DFT results

BaCaS2 (P63/mmc) | r2SCAN | softest optical mode frequency at q = 0 (negative if unstable) 60.20 cm^-1 | one-third of the trace of the high-frequency dielectric tensor 4.619 | directionally averaged long-wavelength refractive index 2.149 | refractive index difference n$_e$ − n$_o$ 0.076
Ba$_2$NaSbO (P4/mmm) | LDA | cell volume per atom 26.7 A^3/atom
ZnMgO$_2$ (Pmmn), +0.75% (100) biaxial strain | r2SCAN | cell volume per atom 9.6 A^3/atom
Ca$_2$GeTe$_3$ (P$\bar{3}$m1) | r2SCAN | cell volume per atom 30.9 A^3/atom
AgFeSr$_2$O$_6$ (R$\bar{3}$) | PBEsol | DOS near E$_F$ (about ±0.2 eV) 0.385 states/eV per atom | DOS spin polarization near E$_F$ -11.81 % | largest atomic spin magnetic moment 2.377 Bohr magnetons
Mg4RhPd2Au (R-3m) | r2SCAN | softest optical mode frequency at q = 0 (negative if unstable) 79.00 cm^-1
Bi$_2$LuNaO$_6$ (R3) | PBEsol | cell volume per atom 14.6 A^3/atom
AuAl (P4/nmm) | GAM (remark: doubtful: it relaxed to a cell whose proportions differ from the given one's by over 8%) | DOS near E$_F$ (about ±0.4 eV) 0.246 states/eV per atom